Simulation summary

r2SCAN gives Gd2IrO5 (Immm) a formation energy of -2.53 eV/atom.
r2SCAN predicts that GeMoO5 (P4/n) has a formation energy of -1.91 eV/atom.
r²SCAN+rVV10 gives In2Ge3Sb2 (Pm) a formation energy of -0.06 eV/atom.
PBEsol gives ScTiCo2Be18Si4 (I4/mcm) a formation energy of -0.23 eV/atom.